How well do first-principles methods describe LaO(OH) (P21/m)?

Density. Calculations give 5.459 g/cm³ with GGA-PBEsol and 5.31 g/cm³ with r²SCAN. Experiment gives 5360 kg/m³, or 5.36 g/cm³ (monoclinic).